At the r2SCAN level, double perovskite Cs2AgInF6 (Fm-3m) shows a bulk modulus of 49 GPa.
According to r2SCAN+rVV10, PbSb2Te (R3m) has a bulk modulus of 34 GPa.
According to r2SCAN, Sc8OsIr7 (Pm-3m) has a bulk modulus of 181 GPa.
At the r2SCAN level, BiNbO4 (P2/c) shows a bulk modulus of 132 GPa.
According to r2SCAN+U, BaPb3Fe2Nb2O12 (Aem2) has a bulk modulus of 124 GPa.
At the r2SCAN+rVV10 level, ScTe3 (Cmcm) shows a bulk modulus of 48 GPa.
According to PBEsol, CsCl-type NiGa has a bulk modulus of 178 GPa.
According to PBEsol, DyCu2Al2 (I4/mmm) has a bulk modulus of 105 GPa.
At the r2SCAN level, Ni3Ga4Ge4 (P-43m) shows a bulk modulus of 106 GPa.
According to r2SCAN+U, Nb6V4O11 (P-3m1) has a bulk modulus of 209 GPa.
According to r2SCAN, TiFeIrAl (F-43m) has a bulk modulus of 231 GPa.
According to PBEsol, Hf3TlC2 (P63/mmc) has a bulk modulus of 161 GPa.
According to r2SCAN, Zn3Se2S (Cc) has a bulk modulus of 69 GPa.
According to r2SCAN, SrHg4Cd (P-6) has a bulk modulus of 34 GPa.
At the r2SCAN+rVV10 level, K3NaMg2Si2O8 (Pc) shows a bulk modulus of 68 GPa.
At the r2SCAN+rVV10 level, Y4BiMgSe4 (I4/m) shows a bulk modulus of 72 GPa.
According to r2SCAN+rVV10, CdZn3Sb8 (P21) has a bulk modulus of 45 GPa.
At the r2SCAN+rVV10 level, RbLi2I2Br (P-4m2) shows a bulk modulus of 18 GPa.
At the r2SCAN+rVV10 level, HgCdZn2S4 (I-42m) shows a bulk modulus of 71 GPa.
At the r2SCAN level, Ti2Ta8O (C2/m) shows a bulk modulus of 195 GPa.
At the r2SCAN level, Zr2Rh6B (Fm-3m) shows a bulk modulus of 237 GPa.
At the r2SCAN+rVV10 level, Cu2TiSe3 (Pmmn) shows a bulk modulus of 29 GPa.
According to r2SCAN+rVV10, Ca2PtAg (Fm-3m) has a bulk modulus of 61 GPa.
According to r2SCAN, BaCdPbP2 (R-3m) has a bulk modulus of 40 GPa.